r2SCAN meta-GGA run on c-diindium trioxide, (Al(In) + Si(In)) complex, charge +1, C1 symmetry, local vibrational mode: the 8th highest of 8 found about its light atoms, mostly of atoms other than the defect's Si and Al, in a phonon gap (remark: its lab check passed, but had no case like this; the structure may be metastable in r2SCAN; the defect has a further local mode, which wasn't calculated; may lie within the host's longitudinal optical band) finished: harmonic wavenumber = 275 cm-1
PBEsol at r2SCAN's lattice run on hafnium(IV) silicate [I41/amd, no. 141], (N(O) + Si(Hf)) complex, charge 0, Cs symmetry, local vibrational mode: the highest of 3, mainly a stretch of Si-N, in a phonon gap (remark: its lab check passed, but had no case like this; may depend on the cell's size and k-points) finished: harmonic wavenumber = 810 cm-1
r2SCAN+rVV10 run on (2×1)-reconstructed Si(100) surface with each dimer capped by one OH and one H and all OH on the same side of the row, band of the symmetric Si-C stretch of CH3 bonded to Si (mixed with the symmetric Si-O stretch of O bonded to two Si; one mode per cell) at the reacting site after the step O-H* + SiMe3(NMe2) → O-SiMe3* + HNMe2, 1.2 nm² cell (remark: the product may have lower forms) finished: harmonic wavenumber = 652 cm-1, harmonic wavenumber with D in place of H = 580 cm-1
DFT (PBEsol) run on α-cristobalite SiO2(101) surface with 4.9 single silanol groups per nm², band of the rock of CH3 bonded to Hf (the lower in wavenumber of 2 such; one mode per cell) at the reacting site after the step O-H* + Hf(MeCp)2Me(OMe) → O-Hf(MeCp)2Me* + MeOH, 1.6 nm² cell (remark: such values missed their lab check in r2SCAN+rVV10; the product may have lower forms) finished: harmonic wavenumber = 584 cm-1
r2SCAN meta-GGA run on wurtzite ZnO [P63mc], N on O's site next to Na on Zn's site, charge +4, C1 symmetry, local vibrational mode: the 5th highest of 5 found about its light atoms, in a phonon gap (remark: its lab check passed, but had no case like this; further local modes may be missing) finished: harmonic wavenumber = 326 cm-1, harmonic wavenumber (¹⁵N in place of ¹⁴N at the defect's N) = 323 cm-1
r2SCAN+rVV10 run on amorphous Al2O3 surface carrying 7.2 × 10¹⁴ OH/cm², band of the O-H stretch of OH bonded to Al (the higher in wavenumber of 2 such; one mode per cell) at the reacting site before the step O-H* + HfCl4 → O-HfCl3* + HCl, 1.1 nm² cell (remark: such values missed their lab check in r2SCAN+rVV10; one small patch, and a learned potential made the glass; other bonds also changed, which the equation doesn't show) finished: harmonic wavenumber = 3892 cm-1, anharmonic wavenumber (Morse estimate) = 3707 cm-1, harmonic wavenumber with D in place of H = 2835 cm-1
RPBE at r2SCAN's lattice run on HfO2 [Pca21], Ti on Hf's site next to interstitial O, charge +2, at a 3-fold site of O, C1 symmetry, local vibrational mode: the highest of 2, mainly a stretch of O-O (remark: its lab check passed, but had no case like this) finished: harmonic wavenumber = 890 cm-1
r2SCAN+rVV10 run on AlN(10-10) with all Al on-top sites singly occupied by NH2 and all N on-top sites by H, band of the N-H stretch of weakly hydrogen-bonded NH bonded to three Al (one mode per cell) at the reacting site before the step N-H* + N-Hf(NH2)3* → (N)2Hf(NH2)2* + NH3 (earlier: HfCl4 binds at N-H and loses Cl as HCl, then NH3 replaces the grafted group's Cl with NH2, releasing HCl (three times)), 0.9 nm² cell finished: harmonic wavenumber = 3375 cm-1, harmonic wavenumber with D in place of H = 2464 cm-1
DFT (PBEsol) run on amorphous InGaZnO4 surface carrying 6.9 × 10¹⁴ OH/cm², band of the N-H stretch of hydrogen-bonded NH bonded to C and Si (one mode per cell) at the reacting site before the step O-H* + O-SiH2(NHtBu)* → (O)2SiH2* + tBuNH2 (earlier: SiH2(NHtBu)2 binds at O-H and loses NHtBu as tBuNH2), 1.2 nm² cell (remark: such values missed their lab check in r2SCAN+rVV10; one small patch, and a learned potential made the glass) finished: harmonic wavenumber = 3221 cm-1
r2SCAN+rVV10 run on OH/NH-terminated β-Si3N4(0001) (6.0 OH nm⁻², 6.0 NH nm⁻²), band of the O-H stretch of hydrogen-bonded OH bonded to Si (4 modes per cell) at the reacting site before the step O-H* + Hf(NMe2)4 → O-Hf(NMe2)3* + HNMe2, 1.5 nm² cell (remark: such values missed their lab check in r2SCAN+rVV10) finished: harmonic wavenumber (intensity-weighted mean) = 3610 cm-1, harmonic wavenumber with D in place of H = 2627 cm-1
DFT (PBEsol) run on bare Mo(110), band of the twist of CH2 bonded to C and Ru (mixed with the rock of CH2 bonded to C and Ru; the higher in wavenumber of 2 such; one mode per cell) at the reacting site after the step Ru(dmbd)(CO)3 → Ru(dmbd)(CO)2* + CO* (dmbd = 2,3-dimethylbutadiene), 1.1 nm² cell (remark: such values missed their lab check in r2SCAN+rVV10; the product may have lower forms) finished: harmonic wavenumber = 773 cm-1
DFT (PBEsol) run on (2×1)-reconstructed Ge(100) surface with each dimer capped by one SH and one H and all SH on the same side of the row, band of the rock of CH3 bonded to Si (mixed with the antisymmetric Si-C stretch of CH3 bonded to Si; bend of SH bonded to Ge; the 2nd highest in wavenumber of 3 such; 2 modes per cell) at the reacting site after the step S-H* + SiMe3(NMe2) → S-SiMe3* + HNMe2, 1.3 nm² cell (remark: the product may have lower forms) finished: harmonic wavenumber (intensity-weighted mean) = 735 cm-1
RPBE at r2SCAN's lattice run on zinc-blende GaAs [F-43m], interstitial C, charge 0, Cs but nearly C2v symmetry, local vibrational mode: the highest of 2, mainly a stretch of As-C (remark: the ground state's spin is unsure) finished: harmonic wavenumber (64-site cell, one k-point) = 788 cm-1
r2SCAN meta-GGA run on zinc-blende InP [F-43m], O on P's site next to interstitial H, charge +2, Cs symmetry, local vibrational mode: the 5th highest of 5, in a phonon gap (remark: its lab check passed, but had no case like this; the structure may be metastable in r2SCAN) finished: harmonic wavenumber = 185 cm-1
PBEsol at r2SCAN's lattice run on carbon [Fd-3m, no. 227], (Mg(C) + C(i)) complex, charge -2, C1 but nearly Cs symmetry, local vibrational mode: the highest of 2 found about its light atoms, mostly of atoms other than the defect's C (remark: the defect has a further local mode, which wasn't calculated) finished: harmonic wavenumber = 1600 cm-1
PBEsol at r2SCAN's lattice run on hexagonal lanthanum sesquioxide, (Y(La) + H(i)) complex, charge -1, Cs symmetry, local vibrational mode: the 2nd highest of 4 finished: harmonic wavenumber (70-site cell, one k-point) = 936 cm-1
r2SCAN+rVV10 run on pristine Ru(0001), band of the skeletal bend at CH bonded to two C and Ru (mixed with the skeletal bend at CH bonded to two C and two Ru; antisymmetric Ru-C stretch of CH bonded to two C and Ru; the 4th highest in wavenumber of 4 such; one mode per cell) at the reacting site after the step RuCp2 → C10H9Ru* + H* (RuCp2 dissociates at a C-H bond of a ring), 1.0 nm² cell (remark: such values missed their lab check in r2SCAN+rVV10; the product may have lower forms) finished: harmonic wavenumber = 568 cm-1, harmonic wavenumber with D in place of H = 515 cm-1
PBEsol at r2SCAN's lattice run on MgO [Fm-3m], B on Mg's site, charge 0, C3v symmetry, local vibrational mode: the 2nd highest of 2, 2-fold degenerate (remark: its lab check passed, but had no case like this) finished: harmonic wavenumber = 787 cm-1
PBEsol at r2SCAN's lattice run on wurtzite GaN [P63mc], P on N's site next to a vacancy of N, charge +1, C1 symmetry, local vibrational mode: the 2nd highest of 3, in a phonon gap (remark: its lab check passed, but had no case like this) finished: harmonic wavenumber = 461 cm-1
DFT (PBEsol) run on pristine Ir(111), band of the Ir-H stretch of IrH bonded to 9 Ir (one mode per cell) at the reacting site before the step Cl* + H* → HCl (earlier: HCl dissociates at a bond to H), 1.0 nm² cell (remark: such values missed their lab check in r2SCAN+rVV10) finished: harmonic wavenumber = 2174 cm-1
r2SCAN meta-GGA run on zinc-blende boron monoarsenide, (C(As) + V(B)) complex, charge -1, C3v symmetry, local vibrational mode: the highest of 5, 2-fold degenerate (remark: the ground state's spin is unsure; another spin is lower in r2SCAN) finished: harmonic wavenumber = 869 cm-1, harmonic wavenumber (64-site cell, one k-point) = 885 cm-1, harmonic wavenumber (¹³C in place of ¹²C at the defect's C) = 849 cm-1
r2SCAN+rVV10 run on Si0.5Ge0.5(100)-(2×1), with one H on each dimer atom, band of the C-C stretch of CH3 bonded to C (mixed with the N-C stretch of CH2 bonded to C and N; the lower in wavenumber of 2 such; 2 modes per cell) at the reacting site after the step Si-H* + Hf(NEtMe)4 → Si-Hf(NEtMe)3* + HNEtMe, 1.2 nm² cell (remark: one random arrangement of the alloy; the product may have lower forms) finished: harmonic wavenumber (intensity-weighted mean) = 901 cm-1, harmonic wavenumber with D in place of H = 743 cm-1
r2SCAN meta-GGA run on B3 aluminium arsenide, (C(As) + V(As)) complex, charge +2, Cs symmetry, local vibrational mode: the 4th highest of 8, mostly of atoms other than the defect's C (remark: the structure may be metastable in r2SCAN; may lie within the host's longitudinal optical band) finished: harmonic wavenumber = 426 cm-1
RPBE at r2SCAN's lattice run on wurtzite BeO [P63mc], vacancy of Be next to interstitial H, charge -1, Cs symmetry, local vibrational mode: the 2nd highest of 3, a bend or wag of H across its bond to O (remark: may lie within the host's longitudinal optical band) finished: harmonic wavenumber = 1096 cm-1